Computed values

Pb2HfTiO6 (P4mm), -2% isotropic strain within the (001) plane by DFT-PBEsol → lattice constant a 5.511 angstrom, c lattice constant 4.341 angstrom, mass per unit volume 9.278 g cm⁻³, mean nearest-neighbor separation 2.023 angstrom, smallest first-neighbour distance of titanium 1.756 angstrom, maximum first-shell bond length around titanium 1.938 angstrom